Calculated properties

SnHfGe2 (space group R3m), Al substituting for Hf, 1 in 7 by PBE => substitution energy E_sub -0.3 eV
NbVSe2S2 (space group P3m1), Br-on-Se substitution (Br_{Se}) (next to 3 Nb), site fraction 1/8 by PET-OMat-S (machine-learned potential) (remark: doubtful: it includes the strain energy of another functional's geometry) => substitution energy E_sub -0.2 eV
Al2Ti (space group I4_1/amd), Hf-on-Ti substitution (Hf_{Ti}), site fraction 1/8 by TPSS (remark: doubtful: it includes the strain energy of another functional's geometry) => substitution energy E_sub 0.1 eV
AlSc2YN4 (space group Pmmm), C-on-N substitution (C_{N}) (next to 2 Al and 4 Sc), site fraction 1/16 by SevenNet-0 (machine-learned potential) => substitution energy E_sub 3.2 eV